Calculated properties

Crystal, Symmetry, System, experiment, Method, Remark, Result
monoclinic TeO2, C2/c, calculated at 300 K, "TeO2 (paratellurite, P41212): thermal conductivity 3 W/(m K) (in the basal plane), thermal conductivity 3 W/(m K) (single crystal)", r²SCAN+rVV10, -, lattice thermal conductivity along the a axis 4.9 W m-1 K-1; b-axis lattice thermal conductivity 2.5 W m-1 K-1; c-axis lattice thermal conductivity 11 W m-1 K-1
Sr3As4, Fdd2, electrons, -, HSE06 + spin-orbit coupling, -, thermoelectric power (TEP) at 900 K with doping of 1e+18 per cubic centimetre -639 μV/K; thermoelectric power (TEP) at 900 K with doping of 1e+19 per cubic centimetre -464 μV/K; thermoelectric power (TEP) at 900 K with doping of 1e+20 per cubic centimetre -274 μV/K; thermoelectric power (TEP) at 900 K with doping of 1e+21 per cubic centimetre -103 μV/K
Li5NCl2, R-3m, -, -, r²SCAN, -, theoretical minimum direct band gap 2.68 eV
monoclinic Ba6SbP3, P21/m, -, -, r²SCAN+rVV10, -, Ba-projected ⟨ωph⟩ 78 1/cm; Sb-projected ⟨ωph⟩ 83 1/cm; P-projected ⟨ωph⟩ 179 1/cm
tetragonal AlPO4, I-4, -, AlPO4 (phase not stated): static permittivity 3 (microwave dielectric ceramic), r²SCAN, -, static k value 3.7
hexagonal PdBi, P63/mmc, -, -, PBEsol + spin-orbit coupling, -, phonon energy at which the cumulative resistivity at 77 K reaches 50% of its total 7.9 meV
BaAg2Hg2O4, P4/nbm, -, -, r²SCAN, -, conduction-band Fröhlich electron–phonon coupling constant 1.07; electron-polaron binding energy Eb 32 meV; polaronic electron mass 0.40 mₑ; Fröhlich α (holes) 2.33; binding energy of the hole polaron 72 meV; h⁺ polaron eff. mass 2.4 mₑ
orthorhombic La2SnO2S3, Pnma, free carriers (electrons), -, r²SCAN + spin-orbit coupling, -, maximum power factor per unit relaxation time (PF/τ) at room temperature 3.0 ×10¹⁰ W/(m K² s); maximum power factor per unit relaxation time (PF/τ) at 600 K 11 ×10¹⁰ W/(m K² s); maximum power factor per unit relaxation time (PF/τ) at 900 K 18 ×10¹⁰ W/(m K² s)
tetragonal MnO2, P42/m, calculated at 600 K, -, r²SCAN+U, -, median mean free path of heat carriers 34 nm; κ-weighted median phonon speed 4.0 km/s; median τ of heat-carrying phonons 7.6 ps
tetragonal Li6WN4, P42/nmc, calculated at 300 K, -, r²SCAN, -, third-order force as a percentage of the second-order force for classical thermal displacements 17; percentage share of four-phonon interactions in the scattering of heat-conducting phonons 4; wave-like tunneling share of κL in percent 6
beta-CdUO4, -, -, -, r²SCAN, -, highest phonon frequency ω_max 795 1/cm; highest zone-centre LO frequency 795 1/cm; centroid of the phonon DOS 298 1/cm; Debye characteristic temperature from the first moment of the phonon spectrum 572 K; widest gap in the phonon density of states 0 1/cm; vibrational zero-point energy 55.5 meV/atom
monoclinic Ba2V2O7, C2/m, holes in the valence band, -, HSE06 + spin-orbit coupling, -, thermoelectric power (TEP) at 600 K with doping of 1e+18 per cubic centimetre 779 μV/K; thermoelectric power (TEP) at 600 K with doping of 1e+19 per cubic centimetre 581 μV/K; thermoelectric power (TEP) at 600 K with doping of 1e+20 per cubic centimetre 383 μV/K; thermoelectric power (TEP) at 600 K with doping of 1e+21 per cubic centimetre 193 μV/K
monoclinic SrNiPuO6, C2/c, -, -, r²SCAN+U, -, "rms displacement of Pu along the a axis at 298 K 0.066 Å; rms displacement of Pu along the b axis at 298 K 0.064 Å; u_rms,∥c(Pu, 298 K) 0.078 Å; rms displacement of O along the a axis at 298 K 0.097 Å; rms displacement of O along the b axis at 298 K 0.094 Å; u_rms,∥c(O, 298 K) 0.105 Å"
RaF2, Fm-3m, holes, -, r²SCAN + spin-orbit coupling, "The holes are so heavy that they may hop rather than move in bands, which the calculation assumes", maximum power factor per unit relaxation time (PF/τ) at room temperature 24 ×10¹⁰ W/(m K² s); maximum power factor per unit relaxation time (PF/τ) at 600 K 22 ×10¹⁰ W/(m K² s); maximum power factor per unit relaxation time (PF/τ) at 900 K 19 ×10¹⁰ W/(m K² s)
tetragonal NaAlSi, P4/nmm, -, -, r²SCAN, -, critical temperature Tc (Coulomb pseudopotential μ* = 0.10) 0.12 K; critical temperature Tc (Coulomb pseudopotential μ* = 0.16) 0.00 K
tetragonal Ba2HfTe2S2, I4/mmm, calculated at 600 K, -, r²SCAN+rVV10, -, median mean free path of heat carriers 11 nm; κ-weighted median phonon speed 1.9 km/s; median τ of heat-carrying phonons 5.4 ps
hexagonal WAl5, P6322, -, -, r²SCAN, -, highest phonon frequency ω_max 422 1/cm; centroid of the phonon DOS 258 1/cm; Debye characteristic temperature from the first moment of the phonon spectrum 496 K; widest gap in the phonon density of states 8 1/cm; vibrational zero-point energy 48.0 meV/atom; specific heat at constant volume at 298 K 0.409 J g⁻¹ K⁻¹
tetragonal CaZn11, I41/amd, -, -, r²SCAN, -, percent change in lattice parameter a per 1% change in volume 0.34; percentage change in lattice constant c for a volume change of 1% 0.32
cubic BaSrAuBi, F-43m, -, -, r²SCAN+rVV10, -, highest phonon frequency ω_max 130 1/cm; highest zone-centre LO frequency 115 1/cm; centroid of the phonon DOS 68 1/cm; Debye characteristic temperature from the first moment of the phonon spectrum 130 K; widest gap in the phonon density of states 0 1/cm; vibrational zero-point energy 12.6 meV/atom
monoclinic Ca6SeS5, C2/m, calculated at 600 K, -, r²SCAN, -, lattice thermal conductivity along the a axis 5.0 W m-1 K-1; b-axis lattice thermal conductivity 4.9 W m-1 K-1; c-axis lattice thermal conductivity 5.1 W m-1 K-1
MgAl2O4 spinel, -, Al 2p3/2 XPS peak, -, HSE, -, core-level binding energy referenced to the VBM 70.56 eV
rhombohedral SnTaV3O12, R3c, -, -, r²SCAN, signs depend on the cell's orientation, ionic Pockels tensor component r33^ion 7.29 pm/V; ionic Pockels tensor component r51^ion 4.30 pm/V; ionic Pockels tensor component r13^ion 3.91 pm/V; ionic Pockels tensor component r22^ion 0.87 pm/V
chalcopyrite MgSiAs2, -, "Mg 2p XPS peak, reference: magnesium, in space group 194", -, r²SCAN, -, core-level binding energy referenced to the VBM 49.43 eV; XPS chemical shift -0.07 eV; core-level shift excluding final-state screening -0.88 eV; BE shift due to core-hole screening 0.81 eV
Li4SrN2, I41/amd, -, -, r²SCAN, -, specific heat at constant volume at 298 K 0.931 J g⁻¹ K⁻¹